DFT results

r²SCAN gives tetragonal O4 Rh1 Ta1 in #109 (remark: without LO-TO splitting) a highest-frequency Γ mode without LO–TO splitting of 837 1/cm.
PBEsol predicts that cubic As1 Ba2 O6 Y1 in #225 (remark: without LO-TO splitting) has a highest-frequency Γ mode without LO–TO splitting of 731 1/cm.
r2SCAN+rVV10 gives cubic Br2 Pb1 in #225 (remark: without LO-TO splitting) a highest-frequency Γ mode without LO–TO splitting of 120 1/cm.
r2SCAN+rVV10 predicts that monoclinic Ba1 N2 Nb2 O3 in #12 (remark: without LO-TO splitting) has a highest-frequency Γ mode without LO–TO splitting of 827 1/cm.
r²SCAN gives NaHfZrN3 in C2/m (remark: without LO-TO splitting) a highest-frequency Γ mode without LO–TO splitting of 653 1/cm.
r²SCAN gives monoclinic F6 Hf1 K2 in #15 (remark: without LO-TO splitting) a highest-frequency Γ mode without LO–TO splitting of 548 1/cm.
HSE06 gives monoclinic B1 La1 Mo1 O6 in #4 (remark: without LO-TO splitting) a highest-frequency Γ mode without LO–TO splitting of 1471 1/cm.
r²SCAN gives tetragonal O25 P1 Ta9 in #82 (remark: without LO-TO splitting) a highest-frequency Γ mode without LO–TO splitting of 1094 1/cm.
r2SCAN+rVV10 gives monoclinic O4 Sb1 V1 in #15 (remark: without LO-TO splitting) a highest-frequency Γ mode without LO–TO splitting of 931 1/cm.
r²SCAN gives orthorhombic P1 S1 Y1 in #62 (remark: without LO-TO splitting) a highest-frequency Γ mode without LO–TO splitting of 420 1/cm.
r2SCAN+rVV10 predicts that tetragonal Al2 Se4 Te1 in #87 (remark: without LO-TO splitting) has a highest-frequency Γ mode without LO–TO splitting of 418 1/cm.
r²SCAN gives tetragonal Ag2 K1 P1 S4 in #121 (remark: without LO-TO splitting) a highest-frequency Γ mode without LO–TO splitting of 523 1/cm.
PBEsol predicts that tetragonal In1 K2 Te4 Tl1 in #121 (remark: without LO-TO splitting) has a highest-frequency Γ mode without LO–TO splitting of 169 1/cm.
r2SCAN+rVV10 predicts that rhombohedral N1 P3 Se3 in #146 (remark: without LO-TO splitting) has a highest-frequency Γ mode without LO–TO splitting of 778 1/cm.
r2SCAN+rVV10 gives beta-Pb3(PO4)2 in R-3m (remark: without LO-TO splitting) a highest-frequency Γ mode without LO–TO splitting of 1014 1/cm.
r²SCAN gives monoclinic B2 O6 Rb1 Ta1 in #8 (remark: without LO-TO splitting) a highest-frequency Γ mode without LO–TO splitting of 1379 1/cm.
r2SCAN+rVV10 predicts that tetragonal Ni1 P4 Si3 in #121 (remark: without LO-TO splitting) has a highest-frequency Γ mode without LO–TO splitting of 510 1/cm.
r2SCAN+rVV10 predicts that orthorhombic B1 F5 Mg1 in #36 (remark: without LO-TO splitting) has a highest-frequency Γ mode without LO–TO splitting of 1081 1/cm.
r2SCAN+D4 gives monoclinic C2 Cd1 O4 in #14 (remark: without LO-TO splitting) a highest-frequency Γ mode without LO–TO splitting of 1630 1/cm.
r²SCAN gives Bi3ScO6 in R-3 (remark: without LO-TO splitting) a highest-frequency Γ mode without LO–TO splitting of 634 1/cm.
r²SCAN predicts that Lu2Sn2O7 in Fd-3m (remark: without LO-TO splitting) has a highest-frequency Γ mode without LO–TO splitting of 764 1/cm.
r2SCAN+rVV10 predicts that NiAs-type MgTe (remark: without LO-TO splitting) has a highest-frequency Γ mode without LO–TO splitting of 311 1/cm.
r²SCAN predicts that hexagonal Ca2 H3 O6 Sb1 in #185 (remark: without LO-TO splitting) has a highest-frequency Γ mode without LO–TO splitting of 2996 1/cm.
r2SCAN+rVV10 predicts that trigonal Pd2 Rb1 Se3 in #164 (remark: without LO-TO splitting) has a highest-frequency Γ mode without LO–TO splitting of 248 1/cm.